DFT results

crystal	case	method	remark	⁶⁷Zn quadrupole coupling constant (C_Q) [MHz]
melt-quenched amorphous InGaZnO₄ (quench rate 270 K/ps)	Zn atom (bonded to 4 O at 1.95 to 2.05 Å), pristine, quenched model 5	LAK on r2SCAN geometries	such values missed their lab check; a learned potential made the glass	21.2